Calculated properties

compound; system; functional; remark; principal ⁶⁹Ga hyperfine value (smallest in size) [MHz]; principal ⁶⁹Ga hyperfine value (middle in size) [MHz]; principal ⁶⁹Ga hyperfine value (largest in size) [MHz]
gallium mononitride; Sc-N pair (Sc_Ga–N_i), charge 0, spin 1/2, about C1 symmetry, nucleus: Ga with 4 N at 1.91 to 1.96 Å, 4.39 Å from the atom with the most spin; HSE06; the isotropic part lacks core polarization; 9.77; 9.81; 14.1